Simulation summary

formula & space group & case & theory & result \\
\hline
CN3Ti5 & P1 & - & DFT-r2SCAN & calculated band gap 0.00 eV \\
CaPo & P63/mmc & - & DFT-HSE06 & formation energy -1.46 eV per atom \\
strontium mercury hafnium oxide (Sr16HgHf7O32) & P2/m & - & DFT-r2SCAN & shear modulus 56 GPa; Young's modulus 146 GPa \\
bismuth antimonide (Bi2Sb) & R-3m & - & rev-vdW-DF2 & magnetic moment 0.00 μB per atom \\
Rh-Pd-In compound RhPdIn2 & Fm-3m & (331) surface & DFT-r2SCAN & work function 4.53 eV \\
HgPt4Te3 & Pm & - & r2SCAN-L & magnetic moment 0.00 μB per atom \\
Ni-Sn compound NiSn4 & P3121 & - & DFT-r2SCAN & magnetic moment 0.00 μB per atom \\
AsNbO4 & P21/c & - & r2SCAN+D3 & volume 13.3 Å³ per atom \\
Cu-Pt-Al compound Cu2PtAl & I-4m2 & (101) surface & r2SCAN+rVV10 & surface energy 2.04 J/m² \\
CsLuO2 & R-3m & - & DFT-r2SCAN & bulk modulus 92 GPa \\
Al2As3GaGeSi & R3m & - & DFT-r2SCAN & bulk modulus 76 GPa \\
F8S & C2/c & (112) surface & r2SCAN+rVV10 & surface energy 0.09 J/m² \\
Hf2InB2 & P-6m2 & - & DFT-r2SCAN & formation energy -0.78 eV per atom \\
ordered Hf0.5Ti0.5Al & I4/mmm & - & DFT-r2SCAN & spin polarisation of the current, negative for the minority spin 0.00 %; lowest plasma frequency of any direction 4.10 eV; highest plasma frequency of any direction 4.19 eV; resistivity times mean free path 12.8 10⁻¹⁶ Ω m²; resistivity times mean free path, along the best axis 12.7 10⁻¹⁶ Ω m²; resistivity times mean free path, along the worst axis 12.9 10⁻¹⁶ Ω m² \\
nickel manganese vanadium oxide (Ni3Mn3V4O16) & C2221 & - & r2SCAN+U & volume 11.3 Å³ per atom \\
CsY3Sc2Zr3N9 & P3m1 & - & r2SCAN+rVV10 & share of the equilibrium shape on its main form of face 71 %; elongation of the equilibrium shape 1; sphericity of the equilibrium shape 0.60; formation energy of a 5 nm particle -1.764 eV per atom \\
BrInPb2Te2 & P21/m & - & r2SCAN+rVV10 & bulk modulus 33 GPa \\
NiPSe & Pbca & (001) surface & DFT-r2SCAN & adsorption energy of HCOO by r2SCAN -0.51 eV \\
Cu-Au-Ga-Al compound Cu3Au3Ga2Al & P-62m & - & DFT-r2SCAN & formation energy -0.10 eV per atom \\
LiZn2BS4 & Pmc21 & - & a calculation of effective masses (r2SCAN on HSE06's structure, without spin-orbit coupling) & density-of-states mass of the electrons 0.58 mₑ; density-of-states mass of the holes 1.62 mₑ; mean hole mass 1.18 mₑ; electrons' least distance to the next band, among the states near their edge 0.00 eV; electron mass in the lightest direction 0.43 mₑ; electron mass in the heaviest direction 0.66 mₑ \\
manganese tin oxide (MnSn3O8) & Cmmm & neutral oxygen-site vacancy, oxygen-rich environment & r2SCAN+rVV10 & formation energy 2.58 eV \\
cesium lanthanum nickel germanide (CsLa3Ni8Ge8) & P4/mmm & - & DFT-r2SCAN & volume 19.0 Å³ per atom \\
LiFeVO4 & Pnma & - & r2SCAN+U & magnetic moment 0.00 μB per atom \\
Ba4Ca8F3H21 & P-62m & - & DFT-r2SCAN & volume 14.3 Å³ per atom \\
Heusler HoPd2Sn & - & (311) surface & DFT-r2SCAN & surface energy 1.33 J/m² \\
gruzdevite (Cu6Hg3S12Sb4) & - & - & DFT-HSE06 & calculated band gap 1.18 eV \\
nickel copper gallium germanide (Ni3CuGaGe) & P-6m2 & - & DFT-r2SCAN & magnetic moment 0.00 μB per atom \\
Ba2GeN2 & P42/mbc & neutral N vacancy, N-rich & DFT-r2SCAN & formation energy 1.18 eV \\
hafnium ruthenium silicide (Hf4Ru5Si) & R-3m & - & DFT-r2SCAN & formation energy -0.82 eV per atom \\
ordered Ge0.1Si0.9 & I-4 & - & DFT-r2SCAN & density 2.66 g/cm³; energy above competing phases 2 meV/atom; cohesive energy 4.59 eV/atom \\
beryllium aluminum nitride (Be3AlN3) & R-3 & - & DFT-r2SCAN & density 3.13 g/cm³; cohesive energy 5.39 eV/atom \\
magnesium aluminum telluride (MgAl2Te4) & I-4 & - & r2SCAN+rVV10 & formation energy -0.69 eV per atom \\